Calculated properties

RPBE ΔSCF on r2SCAN+rVV10 geometries run on clean Mo(110) surface, surface Mo atom (bonded to H and 10 Mo; level with the adsorbate-free surface's top heavy atom; one of 6 alike) beside the adsorbed product of the step SiH2* → SiH* + H* (earlier: SiH4 dissociates at its bond to H, then the fragment gives H to the face), surface coverage 0.89 nm⁻² (remark: its lab check passed, but had no case like this; the product may have lower forms) finished: core-level Mo 3d5/2 binding energy (from the Fermi level, calibrated to one measured line) = 227.71 eV, core-level Mo 3d5/2 binding-energy shift (relative to the substrate's own line) = -0.19 eV